At the DFT-PBEsol level, the band of the symmetric C-H stretch of CH3 bonded to N (4 modes per cell) at the reacting site after the step O-SiMe3* + SiH(NMe2)3 → O-SiH(NMe2)2* + SiMe3(NMe2) (earlier: SiMe3(NMe2) binds at O-H and loses NMe2 as HNMe2) on α-cristobalite SiO2(101) surface with 4.9 single silanol groups per nm² (cell covering 1.6 square nanometres) (remark: not checked against measurements; the product may have lower forms) shows an absolute IR intensity A per cell (E-field perpendicular to the surface) of 67 km/mol.